Simulation summary

CoPt2NiSi4 (Pm) by PBE → near-Fermi-level density of states (DOS, window half-width ≈ 0.2 eV) 0.271 states/eV per atom
B2 YRh (Pm-3m) by SCAN → near-Fermi-level density of states (DOS, window half-width ≈ 0.2 eV) 0.533 states/eV per atom, average Fermi velocity 5.247 10⁵ m/s